N12-SX run on Cs2SnZn2Te4 (C2/m, No. 12), (010)-oriented surface, 6.7 Å thick film finished: calculated smallest direct gap = 1.776 eV
HSE06 run on SrAg2Te2 (P-3m1, No. 164), (11-20)-oriented surface, 13.9 Å thick film finished: surface energy = 0.4 J/m²
LDA run on tetraberyllium boride (P4/nmm, No. 129), neutral Be vacancy (VBe) (11-fold site), 40 atoms/cell finished: density of states within about 0.4 eV of the Fermi level = 0.111 states/eV per atom
PET-MAD-S 1.6 (machine-learned potential) run on Ta2WMoC4 (P3m1, No. 156), neutral C vacancy (VC) (next to 3 Mo and 3 Ta), 32-atom cell, chemical potentials of the pure elements finished: formation energy = 1.7 eV
AM05 run on Ta3Nb4N7 (P3m1, No. 156) finished: calculated gap between filled and empty levels = 0.000 eV
mTASK run on CsLiCl2 (P4/nmm, No. 129), (100)-oriented surface, 12.1 Å thick film finished: ionization energy = 6.6 eV
HSEsol run on CaCu2O3 (Pmmn, No. 59) finished: density of states within about 0.4 eV of the Fermi level = 0.173 states/eV per atom
r2SCAN+rVV10 run on La2ZnTiO6 (P21/c), Cl substituting for O (site 3 of 3), 1 in 24 finished: substitution energy = 4.3 eV